First-principles data

Ca₄PS₂Cl (I4/mmm, no. 139) | SevenNet-0 (machine-learned potential) | formation enthalpy -1.90 eV per atom
In6Al7 (R-3m) | hybrid DFT (HSE06) (remark: doubtful: it includes the strain energy of another functional's geometry) | formation enthalpy 0.11 eV per atom
Co₂PdSi₂ (P4/mbm, no. 127) | r2SCAN-L (remark: doubtful: it includes the strain energy of another functional's geometry) | formation enthalpy -0.40 eV per atom
Ag₃PtAlGa (Pm, no. 6) | DFT (r2SCAN) | formation enthalpy -0.23 eV per atom
Sn₂SiS₄ (Cm, no. 8) | DFT (PBEsol) (remark: doubtful: it relaxed to a cell whose proportions differ from the given one's by over 8%) | formation enthalpy -0.52 eV per atom
Sc₂CuSe (Cmcm, no. 63) | DFT (PBEsol) | formation enthalpy -0.97 eV per atom
Zr₃Pd₃GeSi₂ (Imm2, no. 44) | DFT (PBEsol) | formation enthalpy -0.83 eV per atom
In₈PAs₇ (R3m, no. 160) | DFT (PBEsol) | formation enthalpy -0.19 eV per atom
BaSr2RuSb2O6 (P3m1) | DFT (r2SCAN) | formation enthalpy -1.90 eV per atom
W₄Ru₃Ir (Fmm2, no. 42) | PET-OMAD-S (machine-learned potential) | formation enthalpy -0.05 eV per atom
MgCdZn₄O₆ (Cmmm, no. 65) | TPSS (remark: doubtful: it includes the strain energy of another functional's geometry) | formation enthalpy -1.50 eV per atom
Pd₆Cu₅Ge (Cmmm, no. 65) | DFT (r2SCAN) | formation enthalpy -0.25 eV per atom